{"compound": "cubic LiPtZn2", "space_group": "F-43m, No. 216", "method": "r2SCAN+rVV10", "theoretical density [g/cm3]": 10.39, "ΔE vs. competing phases [meV/atom]": 122, "crystal binding energy relative to isolated atoms [eV/atom]": 3.23, "N(EF) [per eV per atom]": 0.27}
{"compound": "orthorhombic TaVB2", "space_group": "Cmcm, No. 63", "method": "r²SCAN", "theoretical density [g/cm3]": 10.40, "ΔE vs. competing phases [meV/atom]": 7, "crystal binding energy relative to isolated atoms [eV/atom]": 7.15, "N(EF) [per eV per atom]": 0.24}